First-principles data

[r²SCAN] CsBa(BH4)3 (space group P21212): hole mass (along c) = 1.4 m_e, hole mass (along b) = 5.5 m_e, hole mass (along a) = 5.7 m_e
[r2SCAN+rVV10] NaTlBr4 (space group Cmcm): electron mass (along c) = 0.41 m_e, electron mass (along a) = 0.63 m_e, electron mass (along b) = 0.87 m_e
[r²SCAN] Ag3Zn7Al (space group P3m1): nearest neighbours (Zn–Zn) = 2.71 Å, nearest neighbours (Ag–Al) = 2.72 Å
[r²SCAN] Y3Co7Si2 (space group R-3m): mean Bader charge (Y) = 1.56 e, mean Bader charge (Co) = -0.63 e, mean Bader charge (Si) = -0.12 e
[HSE] RbCuHF6 (space group P1): sizes of the largest moments within atomic spheres (Cu) = 0.47 μB, sizes of the largest moments within atomic spheres (F) = 0.40 μB
[r²SCAN] LaAuOTe (space group Cmme): field gradient Vzz (La) = 11.5 ×10²¹ V/m², field gradient's asymmetry (La) = 0.47, quadrupole coupling size (La) = 57.5 MHz, highest NQR line (La) = 12.0 MHz, field gradient Vzz (O) = -0.34 ×10²¹ V/m², field gradient's asymmetry (O) = 0.75
[r²SCAN] Sc3NiPt2 (space group P4/mmm): absorption of a small sphere in water (400 to 700 nm) = 28 μm²/μm³, absorption of a small sphere in water (700 to 1350 nm) = 6.4 μm²/μm³
[r²SCAN] Na2GaAs2 (space group C2/m): volume = 23 Å³ per atom
[r2SCAN+rVV10] Mo3Te4Se2 (space group P-6m2): electron mass (in the ab plane) = 0.46 m_e
[r²SCAN] CaMgIr4 (space group F-43m): mean Bader charge (Ca) = 1.37 e, mean Bader charge (Mg) = 1.65 e, mean Bader charge (Ir) = -0.76 e
[r²SCAN] Ti6GeSb2 (space group P-62m): states at the Fermi level = 0.37 per eV per atom
[r²SCAN] Sc2Hf3Si4 (space group P21/c): states at Fermi level with spin-orbit coupling = 0.59 per eV per atom, cohesive energy with spin-orbit coupling = 5.81 eV/atom
[r2SCAN+rVV10] AuAsTe (space group Ima2): permittivity at 633 nm (ε1) = 2.1, permittivity at 633 nm (ε2) = 13
[r2SCAN+U] Rb6ZnCoO5 (space group Cm): theoretical least direct gap = 1.76 eV
[r2SCAN+rVV10] Hg3BrF (space group Imm2): hole mass (along b) = 0.13 m_e, hole mass (along c) = 2.4 m_e, hole mass (along a) = 4.2 m_e
[r²SCAN] Pd3TlH (space group Pm-3m): elastic constant (C11) = 195 GPa, elastic constant (C12) = 129 GPa, elastic constant (C44) = 67.8 GPa